Simulation summary

* gaseous HfBr(NMe2)3, name: bromotris(dimethylamido)hafnium: binary-encounter-Bethe (BEB) theory on Hartree-Fock orbitals with an ωB97M-V threshold (remark: not checked against measurements; Hartree-Fock's electronic state may differ from DFT's) total cross section for ionization by electron impact at 70 eV 31.7 Å², total cross section for ionization by electron impact at 100 eV 30.7 Å², total cross section for ionization by electron impact at 200 eV 24.3 Å², total cross section for ionization by electron impact at 500 eV 14.2 Å², total cross section for ionization by electron impact at 1000 eV 8.57 Å²
* dissociation step *CH2NH → *CH2 + *NH on the (111) facet of NiSi terminated by both Ni and Si: rev-vdW-DF2 length of the breaking C-N bond in the transition state 2.40 Å, abs(ν_imag) at the TS, rigid slab 270 cm⁻¹, net adsorbate charge at the transition state from Bader analysis -1.97 e, change in forward activation energy on including zero-point energy -0.14 eV
* β-Si3N4 [P6_3/m, #176], P-C pair (P_Si–C_N), ground-state configuration in each charge state: r2SCAN (remark: not checked against measurements) P_min (q = 0), lowest principal value of the elastic dipole tensor Pij (P > 0 for expansion) -3.3 eV, intermediate eigenvalue of the elastic dipole tensor in charge state 0 (positive for lattice expansion) 1.1 eV, P1 in the 0 charge state (elastic dipole principal values ordered P1 ≥ P2 ≥ P3, positive for dilatation of the crystal) 3.0 eV
* the gas-phase ligand exchange RhCl(CO)2 + Si2H6 → RhH(CO)2 + SiH3SiH2Cl: r2SCAN-D4//ωB97X-D3(BJ) (remark: not checked against measurements; one step's saddle wasn't found in DFT) enthalpy of the singlet transition state for step 2 of 2 relative to the separated reactants at 298 K -59.0 kJ mol⁻¹